Calculated properties

Compound; Symmetry; Case; Theory; Calculated smallest direct gap [eV]
(110)-oriented monoclinic Rb2Cd2SSe2 surface; C2/m, No. 12; 12.2 Å film; hybrid DFT (HSE06); 2.525